Simulation summary

Task: estimate the HISS result for interstitial O near the interface of Al2O3 on Si(001) (5.2 Å into the amorphous Al2O3 from interface 2, the lower (001) face of Si against Al2O3, bonded to 2 Al + 1 O at charge 0, bonded to 3 Al at charge -2) (remark: one site in one model; shallow levels aren't counted; its depth differs with its charge).
Answer: stable charge across the gap of Si -2 e

Task: estimate the PBEsol (partly with r2SCAN force constants) + T-matrix and Boltzmann transport result for interstitial Ni in α-Ga2O3 in R-3c (charge +2, 2 unpaired electrons, no free-carrier scattering, averaged over directions) (remark: the same calculation in r2SCAN missed its lab check on dopants that give free carriers; the defect's scattering is probably a little low; leaves out scattering by the defect's spin or reorientation).
Answer: lattice thermal conductivity at 300 K (1e17 defects/cm³) 15.2 W/(m K), lattice thermal conductivity at 300 K (1e18 defects/cm³) 15.2 W/(m K), lattice thermal conductivity at 300 K (1e19 defects/cm³) 14.8 W/(m K), lattice thermal conductivity at 300 K (1e20 defects/cm³) 12.4 W/(m K) and lattice thermal conductivity at 300 K (1e21 defects/cm³) 6.90 W/(m K)